At the r2SCAN on HSE06 geometries level, vanadium (V, which isn't a vacancy) on Zr's site in monoclinic ZrO2 (space group P21/c) (charge +2, spin 1/2, about C1 symmetry, nucleus: Zr with 7 O at 2.03 to 2.23 Å, 2.22 Å from the atom with the most spin) (remark: hardly checked against measurements for such a metal; a lower, rearranged state exists; the isotropic part is numerically unsure by about 3 MHz; the isotropic part lacks core polarization; in a test radical the isotropic part was over 25% off the all-electron value) shows an isotropic ⁹¹Zr hyperfine coupling a of 8.56 MHz.

At the hybrid DFT (HSE06) level, tin incorporated on the hafnium sublattice complexed with zirconium incorporated on the hafnium sublattice in baddeleyite-type HfO₂ (charge -1, spin 1/2, about C1 symmetry, nucleus: Zr with 7 O at 2.02 to 2.27 Å, part of the defect, 3.87 Å from the atom with the most spin) (remark: this charge is never the stable one; the isotropic part is numerically unsure by about 3 MHz; the isotropic part lacks core polarization) shows an isotropic ⁹¹Zr hyperfine coupling a of -1.31 MHz.

According to hybrid DFT (HSE06), lanthanum incorporated on the hafnium sublattice complexed with titanium incorporated on the hafnium sublattice in ordered Hf₀.₅Zr₀.₅O₂ (space group Pc) (polar orthorhombic phase, Hf and Zr in alternate (001) planes, charge 0, spin 1/2, about C1 symmetry, nucleus: Zr with 7 O at 2.03 to 2.29 Å, 2.26 Å from the atom with the most spin) (remark: hardly checked against measurements for such a metal; a lower, rearranged state exists; the isotropic part is numerically unsure by about 3 MHz; the isotropic part lacks core polarization) has an isotropic ⁹¹Zr hyperfine coupling a of 6.26 MHz.

At the r2SCAN on HSE06 geometries level, N on O's site next to Zr on Al's site in alpha-Al2O3 (space group R-3c) (charge +1, spin 1/2, about C1 symmetry, nucleus: Zr with 5 O at 1.97 to 2.17 Å and 1 N at 2.18 Å, part of the defect, 2.18 Å from the atom with the most spin) (remark: the isotropic part is numerically unsure by about 3 MHz; the isotropic part lacks core polarization; in a test radical the isotropic part was over 25% off the all-electron value) shows an isotropic ⁹¹Zr hyperfine coupling a of -39.7 MHz.

At the PBEsol on HSE06 geometries level, scandium incorporated on the aluminum sublattice complexed with zirconium incorporated on the aluminum sublattice in AlN (aluminum nitride) (charge 0, spin 1/2, about C1 symmetry, nucleus: Zr with 4 N at 2.04 to 2.12 Å, part of the defect and with the most spin) (remark: hardly checked against measurements for such a metal; much of the isotropic part may be the PAW potential's error; the isotropic part is numerically unsure by about 3 MHz; the orbital term is left out, and may be large; the isotropic part lacks core polarization) shows an isotropic ⁹¹Zr hyperfine coupling a of -31.7 MHz.